First-principles data

Crystal  Case  Method  Remark  EFS^seg (interstitial site in bulk W, solute unmoved by the cleavage, negative = binding) [eV]
O at the symmetric Σ17 [001] tilt grain boundary with (530) boundary plane in bcc W  solute coverage of one atom per 0.88 nm²  r2SCAN meta-GGA  not checked against measurements  -5.32